First-principles data

Within DFT-r2SCAN, an In atom (bonded to 5 O at 2.08 to 2.31 Å) in a-In–Ga–Zn–O with cation ratio In:Ga:Zn = 5:1:6 (defect-free, melt-quenched sample 4) (remark: such values missed their lab check, which had only other elements; a learned potential made the glass; the sign means little, as η is near 1) is found to have a ¹¹⁵In quadrupole coupling C_Q (eQV_zz/h) of -251 MHz and a quadrupolar asymmetry of 0.92.
the reaction MoBr4* → MoBr3* + Br* on Mo(110) precovered with 8.0 N per nm² (1.12 nm² cell) was studied in RPBE//rev-vdW-DF2 (remark: this method puts whole depositions too far uphill; the layer rearranges into a higher form than its reference, and a lower one may exist; an adsorbed state may be short-lived; it may split as it lands), where its reaction energy for separately adsorbed reactants and products equals -0.34 eV.
An O atom (bonded to 1 In and 2 Ga; 3.39 Å from the defect) at interstitial H (charge +1; as a hydroxyl; nearest metals Ga at 2.4 Å, In at 2.7 Å, In at 2.8 Å, Ga at 3.1 Å and Ga at 3.3 Å) in amorphous In-Ga-O with In:Ga = 1:1 was studied in HSE06 on r2SCAN geometries (remark: such values missed their lab check; a learned potential made the glass), where its ¹⁷O quadrupolar coupling constant C_Q equals 6.80 MHz.
Within transition-state theory on optB88-vdW//r2SCAN+rVV10, the reaction [C5H14NSi]* + Ru(EtCp)(NC4H4) → EtCp* + [C5H14NSi]Ru(NC4H4)* (Ru(EtCp)(NC4H4) = (ethylcyclopentadienyl)(pyrrolyl)ruthenium) at a full inhibitor layer of (dimethylamino)trimethylsilane (bound by SiMe3(NMe2) → SiC5H14N* + ½ H2; 1.9 per nm²) on bare Ru(0001) (1.57 nm² cell, gas at 10 Pa) (remark: not checked against measurements; from a constrained structure, not a true saddle; the final products' energy is unknown; with estimated vibrations) is found to have a log10 of the net rate per site in s⁻¹ at 150 °C, ignoring competing reactions of -47.6, a log10 of the net rate per site in s⁻¹ at 250 °C, ignoring competing reactions of -38.6 and a log10 of the net rate per site in s⁻¹ at 350 °C, ignoring competing reactions of -32.4.
InGaZnO₄:Sn (R3m) at a doping concentration of 7.7×10²⁰ cm⁻³ (6.25% of Ga replaced) (Ga and Zn ordered into separate layers, periodic impurities in the neutral charge state, lattice vectors from r2SCAN before doping, SOC off) was studied in TASK on r2SCAN geometries (remark: not checked against measurements), where its height of the Fermi level above the conduction band bottom equals 0.878 eV.
Within scalar-relativistic LDA, the V + Cd system (two neutral atoms in free space) (lowest electronic state found, head-on collision, vs. center-of-mass energy) (remark: not checked against measurements) is found to have a r_min at 1 eV of 2.056 angstrom, a r_min at 3 eV of 1.883 angstrom, a r_min at 10 eV of 1.625 angstrom, a r_min at 30 eV of 1.364 angstrom, a r_min at 100 eV of 1.073 angstrom and a r_min at 300 eV of 0.825 angstrom.
Within collision-limit rate theory on ωB97M-V//ωB97X-D3(BJ), the insertion reaction ScCl₃ + SiF₂ → Sc(SiClF₂)Cl₂ in the gas phase (remark: this method missed its lab check on rates; no saddle was found, and the real rate may be far lower; one step's saddle wasn't found in DFT; may be far slower at low pressure; the bond is only partly broken in the product) is found to have a log10 of an upper bound on the fraction of collisions that lead to reaction at 400 °C in the high-pressure limit of -0.2.
Within transition-state theory on r2SCAN+rVV10, the reaction Si-H + HF → Si-F + H2 of one molecule with one Si-H bond in amorphous hydrogenated silicon carbonitride (a-SiCN:H) containing 39 at.% hydrogen (Si₃₆N₂₂C₂₈H₅₄ model) (at a representative 1.5 Å Si–H bond, with the attacked Si coordinated by 1 H, 1 N and 2 C, and the leaving H by 1 Si) (remark: not checked against measurements; the glass is a bond-switching model; no tunnelling or back reaction) is found to have a log10 of the attempt frequency in s⁻¹ at 900 °C, including the zero-point energy factor of 13.3.
Within LC-ωPBE-D3(BJ)/SMD//B3LYP-D4 with no outer waters, the aqueous equilibrium [In(H2O)6]³⁺ + H3SiO4⁻ ⇌ [In(H3SiO4)(H2O)5]²⁺ + H2O (ligand, in any protonation state: silicate) (remark: the same calculation in ωB97M-V/SMD missed its lab check; the method's mean absolute error on like measurements is 8.8 log units) is found to have a log10 of the association constant at 25 °C of 17.5.
the gas-phase dissociative ionization e⁻ + ZnMe(OPh) → Zn(OPh)⁺ + CH3 + 2 e⁻ was studied in PBE0-D3(BJ)//ωB97X-D3(BJ) (remark: not checked against measurements; a ground state's spin is unsure), where its thermodynamic energy threshold E_thr at 0 K equals 10.61 eV.
Within LAK on r2SCAN geometries, an O atom (bonded to 2 In and 2 Zn at 1.92 to 2.43 Å) in amorphous In-Zn oxide (In:Zn = 1:3) (defect-free, quenched sample 3) (remark: such values missed their lab check; a learned potential made the glass) is found to have a ¹⁷O quadrupolar coupling constant C_Q of -2.44 MHz.
Within r2SCAN-D4//ωB97X-D3(BJ), the gas-phase dissociative electron attachment e⁻ + BH2Ph → BHPh⁻ + H (remark: not checked against measurements) is found to have a thermodynamic energy threshold E_thr at 0 K of 3.42 eV.